{"compound": "copper(II) selenide", "space_group": "C2/c, No. 15", "method": "HSE06", "density [g/cm³]": 5.08, "measured": "CuSe (P63/mmc): density = 5.99 g/cm³ (298 K)"}